First-principles data

| formula | space group | case | functional | remark | result |
|---|---|---|---|---|---|
| gaseous BH(NH2) | - | name: amidohydridoboron | binary-encounter-Bethe (BEB) theory on G0W0 levels//ωB97X-D3(BJ) | not checked against measurements | total electron ionization cross section at 70 eV 5.26 Å²; total electron ionization cross section at 100 eV 5.06 Å²; total electron ionization cross section at 200 eV 3.96 Å²; total electron ionization cross section at 500 eV 2.30 Å²; total electron ionization cross section at 1000 eV 1.39 Å² |
| SiH2Cl adsorbed on Si-terminated MnP-type RhSi(011) (axes b < a < c) precovered with 4.4 CH2CHCH2 per nm² | - | in-plane cell area 1.58 nm² | rev-vdW-DF2 | this method missed its lab check on clean surfaces; the layer rearranges into a higher form than its reference, and a lower one may exist | ΔEf (vs. SiH4(g), HCl(g), H2(g)) -1.38 eV |
| bare Ir(111) | - | C atom (bonded to H, 2 C and Co, and to Ir of the surface) of intact adsorbed CoCp2, coverage 0.98 per nm² | r2SCAN+rVV10 | partly dissociated, with a bond stretched by over 18%; may be in another magnetic state | r(C-H) 1.09 Å; C-C bond length (min) 1.44 Å; longest C–C bond length 1.45 Å; r(C-Co) 2.22 Å; adsorbate–surface C–Ir bond length 2.48 Å; height relative to the topmost heavy atom of the surface before adsorption 2.5 Å |
| rutile SnO2 | No. 136 | Tc substituting for Sn, total spin moment of 2 μB in the +1 charge state and 3 μB in the 0 charge state | HSE06 + one-dimensional multiphonon theory | other routes probably dominate; such values missed their lab check badly, and real capture can be far faster | direct MPE electron capture cross section at room temperature (initial charge +1) 8.3e-19 cm²; direct MPE electron capture cross section at 150 K (initial charge +1) 1.4e-18 cm²; direct MPE electron capture cross section at 450 K (initial charge +1) 6.7e-19 cm²; direct multiphonon electron capture coefficient at room temperature for the defect in charge state +1 2e-11 cm³/s; local Arrhenius activation energy of the electron-capture cross-section σn at about 300 K, trap charge +1 before capture -0.01 eV |